Simulation summary

| crystal | case | theory | result |
|---|---|---|---|
| TS2 of water-mediated Si-N bond cleavage in the Si(NH₂)₂(OH)-NHSiH₃ cluster (silicon nitride model) in aqueous solution | 6 further explicit waters, in pure water, associative path; at this point: H transfer | ωB97M-V/SMD//B3LYP-D4 | Wiberg bond index of the Si–N bond to the leaving group 0.75; intrinsic atomic orbital (IAO) charge on the Si center 1.75 e; IAO atomic charge on the departing N atom -1.19 e |
| second intermediate in the aqueous cleavage of the Si-N bond of Si(NH2)(OH)2-NHSiH3 (a cluster model of silicon nitride) by HO2⁻ (keeping its O-O bond) | 3 further explicit waters, etchant at 1 mol/L, associative path; at this point: adduct | ωB97M-V/SMD//B3LYP-D4 | Wiberg bond index of the Si–N bond to the leaving group 0.34; intrinsic atomic orbital (IAO) charge on the Si center 1.79 e; IAO atomic charge on the departing N atom -0.94 e |
| aqueous H₃PO₄ + Si(NH₂)₃-NH₂ (nitride cluster model), fourth transition state of Si-N bond cleavage | 4 further explicit waters, etchant at 1 mol/L, associative path; at this point: Si-O forms | ωB97M-V/SMD//B3LYP-D4 | Wiberg bond index of the Si–N bond to the leaving group 0.51; intrinsic atomic orbital (IAO) charge on the Si center 1.75 e; IAO atomic charge on the departing N atom -0.76 e; Wiberg index of the developing Si···O bond 0.15 |
| fourth intermediate in the aqueous cleavage of the Si-N bond of SiF2-NH in the ring SiF2NH(SiH2NH)3 (a cluster model of silicon nitride) by HF | 3 further explicit waters, etchant at 1 mol/L, associative path; at this point: adduct | ωB97M-V/SMD//B3LYP-D4 | Wiberg bond index of the Si–N bond to the leaving group 0.66; intrinsic atomic orbital (IAO) charge on the Si center 1.89 e; IAO atomic charge on the departing N atom -1.20 e; WBI(Si–O, new bond) 0.40 |
| second saddle point on the pathway for aqueous-phase Si–N cleavage by HF in a Si(NHSiH₃)₂(NH₂)–NHSiH₃ cluster representing silicon nitride | 3 further explicit waters, etchant at 1 mol/L, associative path; at this point: 2 H transfers | ωB97M-V/SMD//B3LYP-D4 | Wiberg bond index of the Si–N bond to the leaving group 0.78; IAO atomic charge on the departing N atom -1.17 e |
| the fifth intermediate in the aqueous cleavage of the Si-N bond of Si(NH2)2(OH)-NHSiH3 (a cluster model of silicon nitride) by acid hydrolysis with H3O⁺ | 4 further explicit waters, etchant at 1 mol/L, associative path; at this point: adduct | ωB97M-V/SMD//B3LYP-D4 | Wiberg bond index of the Si–N bond to the leaving group 0.42; intrinsic atomic orbital (IAO) charge on the Si center 1.77 e; IAO atomic charge on the departing N atom -0.92 e |
| fourth intermediate in the aqueous cleavage of the Si-N bond of Si(NH2)2F-N(SiH3)2 (a cluster model of silicon nitride) by HO2⁻ (keeping its O-O bond) | 3 further explicit waters, etchant at 1 mol/L, associative path; at this point: adduct | ωB97M-V/SMD//B3LYP-D4 | Wiberg bond index of the Si–N bond to the leaving group 0.58; intrinsic atomic orbital (IAO) charge on the Si center 1.75 e; IAO atomic charge on the departing N atom -1.31 e |